tetragonal germanium(IV) oxide, Ag incorporated on the Ge sublattice (Ag<sub>Ge</sub>), charge -1, spin 1, about D2h symmetry, nucleus: Ge with 6 O at 1.82 to 1.93 Å, 2.91 Å from the atom with the most spin, mean of 2 alike by r2SCAN on HSE06 geometries => nuclear quadrupole coupling constant C<sub>Q</sub> of ⁷³Ge -28.0 MHz, spin density integrated over the atom's Voronoi cell -0.002 electrons